| Formula | Space group | System | Method | Remark | Result |
|---|---|---|---|---|---|
| Sc$_{4}$Rh$_{7}$Ge$_{6}$ | Im$\bar{3}$m | - | DFT-PBEsol | - | electronic density of states near the Fermi level (within about 0.4 eV) 0.436 states/eV per atom |
| Ca$_{2}$AgIn | Pmma | - | DFT-PBEsol | doubtful | electronic density of states near the Fermi level (within about 0.2 eV) 0.612 states/eV per atom |
| (11$\bar{2}$0)-oriented Ga$_{2}$Al$_{2}$P$_{3}$As surface | P3m1 | 7.8 Å thick layer | HISS+SOC | - | calculated electronic band gap 2.77 eV |
| Sn$_{4}$PtS$_{8}$Se$_{2}$ | Cm | nanosheet, 1 ML | r²SCAN+D3(BJ) | - | average nearest-neighbor distance ⟨d$_{NN}$⟩ 2.524 angstrom; thickness t measured between outermost atomic centres 3.387 angstrom; lattice parameter a 3.666 angstrom; unit-cell edge length b 31.60 angstrom |
| B2 cobalt aluminide | - | As-for-Al substitution, doped with 6.25% arsenic | DFT-r2SCAN | - | lattice parameter a 2.829 angstrom; ⟨d⟩ from the doped site to its 8 NNs 2.409 angstrom; volume change per atom 0.870 % |
| (110)-oriented NbW$_{2}$Mo$_{8}$ surface | C2/m | 8.3 Å thick layer | DFT-PBEsol | - | electronic density of states near the Fermi level (within about 0.2 eV) 0.923 states/eV per atom |
| (11$\bar{2}$0)-oriented KLiPdCl$_{6}$ surface | P312 | 6.3 Å thick layer | HISS | - | electron affinity χ 4.93 eV |
| (010)-oriented CsOsNO$_{3}$ surface | Pnma | 10.9 Å thick layer | HISS+SOC | - | calculated direct band gap 4.782 eV |